When a single layer of NbOI$_{2}$-structured NbOClBr with Cl and Br alternating on the bridging sites and the metal atoms paired across Cl (structure relaxed starting from a polar configuration) is calculated with DFT-LDA (remark: not checked against measurements), the calculated band gap is 0.66 eV. When a ZrS$_{2}$ monolayer on a polar CuBiP$_{2}$S$_{6}$ monolayer (√3×√3/1×1 supercell, twist angle 30°, polar layer strained to match, its polarization pointing away from ZrS$_{2}$, which is on its Cu-free side) is calculated with HSE06 on r²SCAN+rVV10 geometries (remark: not checked against measurements), the calculated band gap is 1.76 eV. We ran HSE06 on r²SCAN+rVV10 geometries on antipolar orthorhombic (Pbca) ZrO2 with Zn on 3.12% of the cation sites and compensating vacancies on 1.56% of the O sites (clamped to the polar phase's (001) plane at 0% biaxial strain, in its own lowest orientation, one quasi-random Zr31ZnO63 cell) (remark: not checked against measurements) and found that its calculated band gap (counting any defect levels) is 5.11 eV. We ran DFT (PBEsol) on HfO$_{2}$ in the antipolar Pbca structure, dual-substituted on the cation sublattice with 6.25% Sc and 3.12% Mo (zero stress, one Hf$_{29}$Sc$_{2}$MoO$_{64}$ special quasirandom structure (SQS)) (remark: not checked against measurements) and found that its calculated band gap (counting any defect levels) is 1.89 eV. We ran DFT (PBEsol) on Ga,Sc-codoped t-Hf$_{0.5}$Zr$_{0.5}$O$_{2}$ (P42/nmc) with 3.12% Ga and 3.12% Sc on the cation sublattice and 1.56% of O sites vacant for charge compensation (zero stress, one Hf$_{15}$Zr$_{15}$GaScO$_{63}$ special quasirandom structure (SQS)) (remark: not checked against measurements; the tetragonal cell is distorted, and is tetragonal only on average) and found that its calculated band gap (counting any defect levels) is 4.06 eV. When polar orthorhombic (Pca21) Hf0.5Zr0.5O2 with Sc on 9.38% of the cation sites and V on 9.38% of the cation sites (stress-free, one quasi-random Hf13Zr13Sc3V3O64 cell, lowest unconstrained path found for polarization reversal in 32 formula units) is calculated with HSE06 on r²SCAN+rVV10 geometries, the calculated band gap (at the transition state) is 3.76 eV. When perovskite CaTiO3 with 1 K for Ca and 1 Ta for Ti in 8 formula units (one quasi-random cell, stress-free, space group P1) is calculated with HSE06 on r²SCAN+rVV10 geometries (remark: not checked against measurements), the calculated band gap is 3.88 eV. We ran DFT (r2SCAN) on zinc blende AlN with Be on 8.33% of the cation sites and Ti on 8.33% of the cation sites (stress-free, one quasi-random Al40Be4Ti4N48 cell) (remark: the same calculation in HSE06 missed its lab check) and found that its calculated band gap (counting any defect levels) is 2.62 eV. We ran hybrid DFT (HSE06) on ZrO$_{2}$ (monoclinic, P21/c) with anion-site fractions of 1.56% N and 1.56% Cl (no external stress, supercell composition Zr$_{32}$O$_{62}$NCl) (remark: not checked against measurements) and found that its calculated band gap (counting any defect levels) is 5.03 eV. We ran HSE06 on r²SCAN+rVV10 geometries on antipolar orthorhombic (Pbca) HfO2 with Y on 6.25% of the cation sites and Nb on 6.25% of the cation sites (clamped to the polar phase's (001) plane at 0% biaxial strain, in its own lowest orientation, one quasi-random Hf28Y2Nb2O64 cell) (remark: not checked against measurements) and found that its calculated band gap (counting any defect levels) is 4.72 eV. We ran HSE06 on r²SCAN+rVV10 geometries on In+Y co-substituted rocksalt AlN (cation-site fractions: 12.5% In, 12.5% Y) (zero stress, one Al$_{36}$In$_{6}$Y$_{6}$N$_{48}$ special quasirandom structure (SQS)) (remark: this method missed its lab check) and found that its calculated band gap (counting any defect levels) is 3.92 eV. When a bilayer of BiTeCl (Te-Bi-Cl from the bottom) on BiTeCl (Cl-Bi-Te from the bottom) in AcB CaB stacking (stacking order: bottom → top, anions: uppercase) is calculated with r²SCAN+rVV10 (remark: not checked against measurements), the calculated band gap is 1.61 eV. We ran r²SCAN+rVV10 on antipolar orthorhombic (Pbca) HfO2 with Mg on 3.12% of the cation sites, compensating vacancies on 1.56% of the O sites and uncompensated vacancies on 1.56% of the O sites (stress-free, one quasi-random Hf31MgO62 cell) (remark: not checked against measurements) and found that its calculated band gap (counting any defect levels) is 2.01 eV. We ran r²SCAN+rVV10 on a single layer of SnS-type PbS (structure relaxed starting from a polar configuration) (remark: not checked against measurements; it has no polar well) and found that its calculated band gap is 2.09 eV. We ran HSE06 on r²SCAN+rVV10 geometries on a bilayer of GaSe-type Ga2SSe (Se-Ga-Ga-S from the bottom) on GaS in AbbA CaaC stacking (sites lettered from the bottom, anions in capitals, strained to a common lattice) (remark: not checked against measurements) and found that its calculated band gap is 2.67 eV. We ran DFT (PBEsol) on BaTiO$_{3}$ (perovskite, 8 f.u. cell, 2 La in place of Ba, 2 Sc in place of Ti) (space group Cm, single quasi-random configuration, relaxed stress-free cell) (remark: not checked against measurements) and found that its calculated band gap is 2.39 eV. We ran DFT-LDA on zinc blende AlN with Ga on 4.17% of the cation sites and Gd on 4.17% of the cation sites (stress-free, one quasi-random Al44Ga2Gd2N48 cell) (remark: the same calculation in HSE06 missed its lab check; 4f levels left out) and found that its calculated band gap (counting any defect levels) is 3.01 eV. We ran HSE06 on r²SCAN+rVV10 geometries on o-HfO$_{2}$ (Pca2_1) anion-doped with S on 3.12% of the anion sublattice (no applied stress, Hf$_{32}$O$_{62}$S$_{2}$ supercell, polarity inversion in 32 f.u. via the lowest-energy unconstrained route found) (remark: the saddle is unconfirmed) and found that its calculated band gap (at the transition state) is 4.30 eV. When (Ca, Zr) co-doped layered hexagonal AlN with 8.33% Ca and 8.33% Zr on the cation sites, layers held flat (ε$_{xx}$ = ε$_{yy}$ = +1% referred to the wurtzite phase's (0001) plane, one SQS realization, Al$_{40}$Ca$_{4}$Zr$_{4}$N$_{48}$) is calculated with HSE06 on r²SCAN+rVV10 geometries (remark: this method missed its lab check), the calculated band gap (counting any defect levels) is 2.61 eV. We ran HSE06 on r²SCAN+rVV10 geometries on AbBcBbA BcCaCcB-stacked bilayer MoSi$_{2}$N$_{4}$ with parallel layer orientation (out-of-plane pressure of 1 GPa, stacking labeled bottom to top, anions in uppercase) (remark: not checked against measurements) and found that its calculated band gap is 2.20 eV. When 2L GaTe with GaSe-type layers in antiparallel orientation and AbbA CbbC registry (stacking order: bottom → top, anions: uppercase) is calculated with rev-vdW-DF2 with spin-orbit coupling (remark: not checked against measurements), the calculated band gap is 0.79 eV. We ran HSE06 on r²SCAN+rVV10 geometries on (Ga, La) co-doped layered hexagonal AlN with 16.7% Ga and 16.7% La on the cation sites, layers held flat (zero stress, one Al$_{32}$Ga$_{8}$La$_{8}$N$_{48}$ special quasirandom structure (SQS)) (remark: this method missed its lab check) and found that its calculated band gap (counting any defect levels) is 2.67 eV. We ran HSE06 on r²SCAN+rVV10 geometries on polar orthorhombic (Pca21) ZrO2 with Ga on 3.12% of the cation sites and V on 3.12% of the cation sites (stress-free, one quasi-random Zr30GaVO64 cell, lowest unconstrained path found for polarization reversal in 32 formula units) and found that its calculated band gap (at the transition state) is 3.60 eV. We ran rev-vdW-DF2 on a parallel bilayer of Bi2Te3 in AbCaB AbCaB stacking (stacking order: bottom → top, anions: uppercase) (remark: not checked against measurements) and found that its calculated band gap is 0.69 eV.